the elementary step BCl2* → BCl* + Cl* on B-covered Mo(110) with 23.2 preadsorbed B atoms per nm² (supercell area of 1.12 nm²) was studied in rev-vdW-DF2, where its breaking Cl-B bond distance at the TS equals 2.31 Å, its ν_imag of the transition state (magnitude, slab frozen) equals 168 cm-1, its transition-state net Bader charge of the adsorbate equals -0.45 e and its zero-point energy correction to the forward activation energy equals -0.02 eV.